First-principles data

According to HSE, MgPb4SSe4 in I4/m ((001) in-plane biaxial strain of -0.5%) has a strain perpendicular to the (001) plane of 0.119 %.
At the r²SCAN level, YGe2 in I4_1/amd ((001) in-plane biaxial strain of +2%) shows a strain perpendicular to the (001) plane of -1.381 %.
At the HSE level, Ti2Pt2InSb in I-42d (-1.2% biaxial strain in the (001) plane) shows a strain perpendicular to the (001) plane of 1.333 %.
At the HSE level, Tl2ZnF4 in I4/mmm ((001) in-plane biaxial strain of +1%) shows a strain perpendicular to the (001) plane of -0.783 %.
According to r²SCAN, YAu4Ag2 in I4/mmm ((001) in-plane biaxial strain of +2%) has a strain perpendicular to the (001) plane of -1.740 %.
According to HSE, ordered Cd0.25Zn0.75O in P-4m2 ((001) in-plane biaxial strain of -2.25%) has a strain perpendicular to the (001) plane of 3.272 %.
According to r²SCAN, Zr5Cu3 in P4/mmm ((001) in-plane biaxial strain of +1%) has a strain perpendicular to the (001) plane of -1.216 %.
According to GGA-PBEsol, FeCo2Ge in P4/mmm ((001) in-plane biaxial strain of -1.6%) has a strain perpendicular to the (001) plane of 2.622 %.
According to r²SCAN, ordered Al0.5Ga0.5Te in P4/nmm ((001) in-plane biaxial strain of -1.5%) has a strain perpendicular to the (001) plane of 0.700 %.
At the GGA-PBEsol level, BaSrTi2Sn4O12 in I4mm ((001) in-plane biaxial strain of -1%) shows a strain perpendicular to the (001) plane of 2.856 %.
At the r²SCAN level, Pd6SbTe2 in I4mm ((001) in-plane biaxial strain of -1%) shows a strain perpendicular to the (001) plane of 1.239 %.
At the r²SCAN level, Ca7Bi3O2 in I4/mmm ((001) in-plane biaxial strain of +2.4%) shows a strain perpendicular to the (001) plane of -3.459 %.
At the HSE level, CdSnZn2Te4 in I-4 ((001) in-plane biaxial strain of +1.5%) shows a strain perpendicular to the (001) plane of -2.279 %.
At the GGA-PBEsol level, TaMn2Ga in P4/mmm ((001) in-plane biaxial strain of +2.4%) shows a strain perpendicular to the (001) plane of -2.918 %.
At the r2SCAN+D3(BJ) level, HfTe in P4/nmm (+1.2% biaxial strain in the (001) plane) shows a strain perpendicular to the (001) plane of -1.149 %.
According to GGA-PBEsol, Fe3CoMnNi in P4mm ((001) in-plane biaxial strain of +0.8%) has a strain perpendicular to the (001) plane of -1.226 %.
According to r²SCAN, V7Rh in I4/mmm (-1% biaxial strain in the (001) plane) has a strain perpendicular to the (001) plane of 0.919 %.
According to GGA-PBEsol, Hf3VCo4 in P4/mmm (-2% biaxial strain in the (001) plane) has a strain perpendicular to the (001) plane of 3.319 %.
According to GGA-PBEsol, Mn2CoGe in P4/mmm (+1.5% biaxial strain in the (001) plane) has a strain perpendicular to the (001) plane of -1.500 %.
At the r²SCAN level, ordered BaMg0.75Zn0.25 in P4/mmm ((001) in-plane biaxial strain of -1.2%) shows a strain perpendicular to the (001) plane of 1.326 %.
According to r²SCAN, PdCuAsO in P4/nmm (+1.5% biaxial strain in the (001) plane) has a strain perpendicular to the (001) plane of -1.698 %.
According to r²SCAN, Ni3Ag3Sn2 in P4mm ((001) in-plane biaxial strain of -3.6%) has a strain perpendicular to the (001) plane of 7.138 %.
At the r²SCAN level, Ti3MnPd4 in P4/mmm (-0.8% biaxial strain in the (001) plane) shows a strain perpendicular to the (001) plane of 1.153 %.
At the HSE level, silver thiophosphate (Ag3PS4) in I-42m ((001) in-plane biaxial strain of -3%) shows a strain perpendicular to the (001) plane of 4.169 %.
At the r²SCAN level, Tl2MnSnTe4 in I-42m (+1% biaxial strain in the (001) plane) shows a strain perpendicular to the (001) plane of -0.542 %.
According to r²SCAN, Hf3ZrO8 in I-42m (-2% biaxial strain in the (001) plane) has a strain perpendicular to the (001) plane of 1.016 %.
According to r²SCAN, Mn4CoAl5 in P4/mmm ((001) in-plane biaxial strain of +1%) has a strain perpendicular to the (001) plane of -1.179 %.
According to r²SCAN, CrRh2Pb in I4/mmm ((001) in-plane biaxial strain of +2%) has a strain perpendicular to the (001) plane of -2.332 %.
At the r²SCAN level, Sr4In3AuN4 in I4mm (-1.5% biaxial strain in the (001) plane) shows a strain perpendicular to the (001) plane of 0.873 %.
According to HSE, BeCu2GeS4 in I-4 ((001) in-plane biaxial strain of -1%) has a strain perpendicular to the (001) plane of 1.070 %.
According to r²SCAN, Ag4Mg5Tl in P4/mmm ((001) in-plane biaxial strain of +4.5%) has a strain perpendicular to the (001) plane of -5.897 %.
At the r²SCAN level, HfAu5Zn4 in P4/mmm (-1% biaxial strain in the (001) plane) shows a strain perpendicular to the (001) plane of 1.486 %.